sodium barium antimonide NaBaSb in Pnma | hybrid DFT (HSE06) | calculated band gap: 1.44 eV
KAl(SO4)2 in R-3 | hybrid DFT (HSE06) | calculated band gap: 7.88 eV
K2S2O6 in P321 | hybrid DFT (HSE06) | calculated band gap: 7.02 eV
Ba2(CN2)Cl2 in C2/m | r2SCAN+rVV10 | calculated band gap: 4.35 eV